DFT results

r2SCAN meta-GGA gives a Cd substitutional on Fe in La2FeAlO6 (#12) (1 out of 4) (remark: not the ground state; doubtful: two programs disagree under PBEsol) a net spin moment of the cell of 14 μB.

MS-B86bl gives neutral antisite Mg on the In sublattice in ordered Mg1.5Zn0.5In (#123) (24-atom supercell) a density of states within about 0.4 eV of the Fermi level of 0.383 states/eV per atom.

HSE06 hybrid DFT gives a (11-20)-oriented SrZn3 surface (#166) (8.6 Å slab) (remark: doubtful: it includes the strain energy of another functional's geometry) a surface energy of 0.77 J/m2.

PBEsol+DMFT gives Mn2Co3NiAu2N (Fmm2) a calculated band gap of 0.00 eV.

DFT (PBEsol) gives Ag3Pd2Sn (C2) a density of states within about 0.4 eV of the Fermi level of 0.360 states/eV per atom, a shear modulus (Hill average) of 37.24 GPa, a Young's modulus (Hill average) of 102.4 GPa, a highest zone-centre vibration of the computed cell of 195.8 cm⁻¹, an energy of mixing from Pd5Sn and Ag5Sn in the R32 structure of -12.37 meV/atom and a Poisson's ratio (Hill average) of 0.375.

r2SCAN+SOC gives a (010)-oriented Ca2PtP surface (#38) (8.6 Å slab) (remark: doubtful: it includes the strain energy of another functional's geometry) a surface energy of 0.85 J/m2.

rev-vdW-DF2 predicts that ordered In0.5Ga0.5Se (#156) has a volume of 27.3 Å³/atom.

r2SCAN meta-GGA predicts that a neutral Li interstitial in La2NiGeO6 (#12) (30 atoms per supercell, pure elements as reference) (remark: not the ground state) has a formation energy of 2.50 eV.

MACE-MPA-0 (machine-learned potential) gives a neutral native Au interstitial in La2AuGe (#123) (32 atoms per supercell, pure elements as reference) a formation energy of 0.29 eV.

DFT (PBEsol) gives a (110)-oriented FeNiCu2 surface (#99) (7.1 Å slab) a net magnetic moment of 0.81 μB/atom.

DFT-LDA predicts that a Rh substitutional on Y in M'-type yttrium tantalate (1 out of 4) (remark: doubtful: it includes the strain energy of another functional's geometry) has a substitution energy of 9.28 eV.

DFT (PBEsol) predicts that an Ir substitutional on Ni in L12 Ni3Fe (1 out of 24) has a lattice constant a of 3.503 Å, a mean distance from the doped site to its 12 nearest neighbours of 2.513 Å and a change in volume per atom of 1.231 %.

AM05 gives a Ta substitutional on Ni (14-fold site) in Ti3Ni4 (#148) (1 out of 16) (remark: doubtful: it includes the strain energy of another functional's geometry) a substitution energy of 1.25 eV.

HSE06 hybrid DFT gives the (001) surface of Li3Ba2NbN4 (C2/c) (19.1 Å film) a surface energy of 0.88 J/m2.

r2SCAN meta-GGA gives a (100)-oriented Ba2ThAg2Se5 surface (#12) (6.3 Å slab) an electron affinity of 3.01 eV.

r2SCAN-L gives ZrTiN2 (P-3m1) a density of states within about 0.4 eV of the Fermi level of 0.357 states/eV per atom.

PBEsol+D3(BJ) gives a two-dimensional (2D) nanosheet of P2S3 (diphosphorus trisulfide) (#31) (4 layers thick) an electron affinity of 3.73 eV.

r2SCAN meta-GGA predicts that a (11-20)-oriented LaPt4CuGa2 surface (#166) (8.5 Å slab) has a work function of 4.45 eV.

r2SCAN-L predicts that a Hf substitutional on Sc in ScNbAs (#129) (1 out of 8) has a density of states within about 0.4 eV of the Fermi level of 0.564 states/eV per atom.

HISS predicts that UAs (Fm-3m) has a density of states within about 0.2 eV of the Fermi level of 0.430 states/eV per atom, a spin polarisation near the Fermi level of 64.28 % and a largest spin moment on one atom of 2.499 μB. In the lab, it shows an ordered moment of 1.89 μB (for U).

HSE06 hybrid DFT gives an I substitutional on S in V2CS (#166) (1 out of 7) (remark: doubtful: it includes the strain energy of another functional's geometry) a substitution energy of 2.72 eV.

HISS predicts that Zr3Pd2Pt2As4 (#42) (remark: doubtful: it includes the strain energy of another functional's geometry) has an energy of mixing from Zr3Pt4As4 and Zr3Pd4As4 in the I-42m structure of -0.464 meV/atom.

MACE-MPA-0 (machine-learned potential) predicts that CaIrGaAl (#160) has a formation energy of -0.61 eV/atom.

r2SCAN meta-GGA gives a (0001)-oriented TiZn3 surface (#194) (10.7 Å slab) a surface energy of 1.57 J/m2.

HSE06 hybrid DFT gives Be substituting for Ir in IrGe4 (P3121) (1 in 6) a density of states within about 0.4 eV of the Fermi level of 0.222 states/eV per atom.

MACE-MPA-0 (machine-learned potential) gives ordered Sn1.5Si1.5N4 (#6) a longitudinal speed of sound in a polycrystal of 6.560 km/s, a transverse speed of sound in a polycrystal of 3.291 km/s and an elastic Debye temperature of 459.9 K.

HSE06 hybrid DFT predicts that neutral antisite Al on the Sb sublattice in ordered In0.5Al0.5P0.5Sb0.5 (#156) (36 atoms per supercell, pure elements as reference) (remark: doubtful: it includes the strain energy of another functional's geometry) has a formation energy of 1.36 eV.

DFT-LDA gives a neutral missing Zn atom (site 3 of 3) in Hf6CuZn5 (#12) (24 atoms per supercell, pure elements as reference) (remark: doubtful: it includes the strain energy of another functional's geometry) a formation energy of 2.13 eV.

r2SCAN+D4 predicts that SrMg3C8 (Cm) (remark: doubtful: it includes the strain energy of another functional's geometry) has a formation energy of 0.21 eV/atom.

r2SCAN meta-GGA gives a neutral native C interstitial in TiHf4NbC6 (#156) (48-atom supercell) a density of states within about 0.4 eV of the Fermi level of 0.198 states/eV per atom.

r2SCAN meta-GGA gives MnNi4Si6 (#121) a calculated band gap of 0.00 eV.

r2SCAN-L gives a neutral Pt-on-Au antisite (site 2 of 3) in PtAu2Cu3 (C2/m) (36-atom cell) a density of states within about 0.4 eV of the Fermi level of 0.308 states/eV per atom.